We ran DFT (r2SCAN) on a neutral indium vacancy (site 2 of 2) in In₃GaSb₄ in C2 (24-atom host supercell) and found that its density of states within about 0.4 eV of the Fermi energy is 0.409 states/eV per atom.
We ran OFR2 on Ru substituting for Fe (14-fold site) in TiTa2Fe3 in P4/mmm (1 in 12) and found that its density of states within about 0.4 eV of the Fermi energy is 0.685 states/eV per atom, its spin polarisation in the vicinity of the Fermi level is 60.30 %, its total spin magnetic moment of the cell is 7.233 Bohr magnetons and its maximum atom-resolved spin moment is 1.247 Bohr magnetons.
When La substituting for Y in Y2IrPt3Al4 in P-4m2 (1 in 8) is calculated with DFT (PBEsol), the density of states within about 0.4 eV of the Fermi energy is 0.550 states/eV per atom.
We ran DFT (PBEsol) on molybdenum at the titanium position in Ti₃AuH₃ in Pm-3n (site fraction 1/12) and found that its density of states within about 0.4 eV of the Fermi energy is 0.587 states/eV per atom.
We ran hybrid DFT (HSE06) on a neutral tellurium vacancy (site 2 of 2) in Zr₂Te in C2/m (36-atom host supercell) and found that its density of states within about 0.4 eV of the Fermi energy is 0.522 states/eV per atom.
When Yb₄Bi₃ in I-43d is calculated with HISS, the density of states within about 0.4 eV of the Fermi energy is 0.511 states/eV per atom.
When chromium at the iron position (site 3 of 4) in Mn₃Fe₄ in R3m (6.25% Cr doping) is calculated with DFT (PBEsol) (remark: not the ground state; doubtful: the cells may be in different spin or electronic states, so their differences needn't come from the stated change), the density of states within about 0.4 eV of the Fermi energy is 1.239 states/eV per atom, the spin polarisation in the vicinity of the Fermi level is -3.53 %, the total spin magnetic moment of the cell is 6.937 Bohr magnetons and the maximum atom-resolved spin moment is 1.978 Bohr magnetons.
We ran DFT (PBEsol) on Sc₅PtPd₂ in Fmmm (remark: doubtful: it relaxed to a cell whose proportions differ from the given one's by over 8%) and found that its density of states within about 0.4 eV of the Fermi energy is 1.156 states/eV per atom.
When Hf3Ti4N7 in I4mm is calculated with rev-vdW-DF2, the density of states within about 0.4 eV of the Fermi energy is 0.406 states/eV per atom.
When neutral antimony on the selenium site in AgCu₂SbSe₄ in I-42m (32-atom host supercell) is calculated with HISS, the density of states within about 0.4 eV of the Fermi energy is 0.193 states/eV per atom.
When Ca2IrAgC in P4/mmm is calculated with HSEsol, the density of states within about 0.4 eV of the Fermi energy is 0.289 states/eV per atom.
When a neutral tin vacancy (site 7 of 7) in Sn₇Ge₆Si₃ in P3m1 (48-atom host supercell) is calculated with DFT (r2SCAN), the density of states within about 0.4 eV of the Fermi energy is 0.163 states/eV per atom.
We ran TM on beta-W-type Nb₃In and found that its density of states within about 0.4 eV of the Fermi energy is 1.326 states/eV per atom.
When neutral iridium on the zirconium site in ZrIr₂Pd in P4/mmm (32-atom host supercell) is calculated with HSEsol, the density of states within about 0.4 eV of the Fermi energy is 0.697 states/eV per atom.
When phosphorus at the selenium position (site 1 of 7) in W₃ReSe₇Te in Pm (14.3% P doping) is calculated with optB86b-vdW (remark: doubtful: the average over energy may be far from the value at the Fermi level itself, and can even change the other way), the density of states within about 0.4 eV of the Fermi energy is 0.087 states/eV per atom.
When platinum at the cobalt position in Ru₃CoAl₄ in P4/mmm (site fraction 1/4) is calculated with r2SCAN-L, the density of states within about 0.4 eV of the Fermi energy is 0.655 states/eV per atom.